When the (10-10) surface of R8 Si in R-3 (6.1 Å film, hydrogen-capped) is calculated with PBE, the calculated electronic band gap is 1.47 eV. As measured, bulk Si (phase not stated) has a band gap of 1.12 eV (near room temperature).

We ran PBE on a (001)-cut slab of Fe2Ni3 (slab thickness ca. 13 Å, Miller indices {110} referred to the underlying cubic lattice) and found that its lattice parameter along the a axis is 2.519 angstrom, its unit-cell parameter b is 3.531 angstrom, its mean nearest-neighbour (NN) spacing is 2.462 angstrom and its vertical height h between the lowest and highest atoms is 11.22 angstrom.

We ran r2SCAN on TlYS2 in R-3m and found that its volume is 26.2 Å3/atom.

When the neutral S_{Sn} defect (next to 6 Se) in Sn2SSe3 in P3m1 (24-atom simulation cell, with respect to the elemental phases) is calculated with LDA (remark: doubtful: it includes the strain energy of another functional's geometry), the formation energy is 1.95 eV.

When In2Ga3AlAs5P in P1 is calculated with LDA, the average electron effective mass is 0.04 m0.

When In2GaTe4 in P3m1 is calculated with PBE+rVV10L, the DOS within ~0.2 eV of EF is 0.468 states/eV per atom.

When the (110) surface plane of Ni3Ga2Sb2 in C2/m (film 7.3 angstroms in thickness) is calculated with MACE-MPA-0 (machine-learned potential), the surface energy σ is 0.91 J/m^2.

When a neutral Se-on-W antisite in MoWSe4 in P-3m1 (36-atom cell) is calculated with PBE+D3(BJ) (remark: doubtful), the net spin magnetisation per cell is 0.456 μ_B and the highest spin moment of any atom is 0.104 μ_B.

We ran EAM (force field) on the (100) surface plane of CuAl6 in C2/m (film 11.2 angstroms in thickness) and found that its surface energy σ is 0.94 J/m^2.

When the (100) surface of monoclinic InGaO3 in C2/m (19.4 Å film) is calculated with PBE, the electron affinity is 5.04 eV.

We ran PBEsol on Eu4Cl5F3 in P-43m (remark: doubtful: the cell and its end members may not have kept one structure) and found that its excess enthalpy over a mechanical mixture of Fm-3m EuF2 and Fm-3m EuCl2 is 143.9 meV atom⁻¹.

We ran HSE06@PBE on Mg substituting for Zn in Zn4SeS3 in P-43m (1 in 16) and found that its calculated largest energy gap near the Fermi level is 3.071 eV and its calculated energy of the lowest unoccupied state relative to the highest occupied state is 3.071 eV.

When Sn3CGe2 in P3m1 is calculated with PBE (remark: doubtful: it includes the strain energy of another functional's geometry), the ΔHf is 0.49 eV per atom.

We ran r2SCAN on a neutral S-on-Mo antisite (site 2 of 2) in TiMo2ReS8 in Pmm2 (24-atom cell) and found that its DOS within ~0.4 eV of EF is 0.358 states/eV per atom.

We ran PBE+D3(BJ) on a sheet of MoSSe in P63mc (1 layer) (remark: doubtful) and found that its electron affinity is 4.30 eV.

When the Ge_{As} defect (next to 4 Ga) in InGaPAs in R3m (substitution level 1/8) is calculated with r2SCAN, the ΔE_sub is 1.33 eV.

We ran r2SCAN+D3(BJ) on a two-dimensional structure of FeOCl-type zirconium nitride iodide (1-layer) and found that its mean nearest-neighbour (NN) spacing is 2.420 angstrom, its vertical height h between the lowest and highest atoms is 6.326 angstrom, its lattice parameter along the a axis is 3.745 angstrom and its unit-cell parameter b is 4.102 angstrom.

When the (110) surface plane of indium phosphide (InP) (film 16.6 angstroms in thickness) is calculated with PBEsol, the surface energy σ is 0.69 J/m^2. Measurements on it find a surface energy of 0.86 J/m² ((110) face, fracture surface energy).

When the (100) surface of Rb2S3 in Cmc21 (3.8 Å film) is calculated with PBE, the surface energy σ is 0.22 J/m^2.

We ran PBEsol on the neutral Ga_{Sb} defect (next to 3 Ga and 1 In) in InGaSb2 in P1 (36-atom simulation cell, with respect to the elemental phases) (remark: doubtful) and found that its formation energy is 1.05 eV.

When B substituting for C in Hf4CN3 in Pm-3m (1 in 4) is calculated with PBEsol, the DOS within ~0.4 eV of EF is 0.262 states/eV per atom.

When a neutral Zr-on-Hf antisite (8-fold site) in Hf3ZrO8 in I-42m (24-atom cell) is calculated with LDA, the calculated largest energy gap near the Fermi level is 4.247 eV and the calculated energy of the lowest unoccupied state relative to the highest occupied state is 4.247 eV.

We ran r2SCAN on the (100) surface plane of CaPd2As2 in I4/mmm (film 6.4 angstroms in thickness) (remark: doubtful: it includes the strain energy of another functional's geometry) and found that its surface energy σ is 0.90 J/m^2.

When a neutral Al-on-Nb antisite in NbWAl6 in Cmmm (32-atom cell, from the pure elements) is calculated with r2SCAN, the formation energy is 2.69 eV.